crystal; symmetry; system; functional; result
V₄LiC₄; I4/mmm; -; r2SCAN; magnetization M 0.00 Bohr magnetons per atom
ScZr8O9; P-6; -; r2SCAN; calculated band gap Eg 0.00 eV
InSc₂CuS₄; Pmma; -; r²SCAN+rVV10; volume per atom 20.0 A^3/atom
Y₃N₂H₃; R3̄m; (011̄8) surface; r2SCAN; surface energy σ 1.09 J/m²
NiPb; P4/nmm; -; r2SCAN; volume per atom 20.8 A^3/atom
Na₂Si₂₅C₂₄H₁₅I; P1; -; HSE06; calculated band gap Eg 2.62 eV
Ti₁₅S₂₈; P1̄; (001) surface; r²SCAN+rVV10; WF 5.24 eV
ScGeSe; P-3m1; -; HSE06+D3; formation energy from the elements -1.08 eV atom⁻¹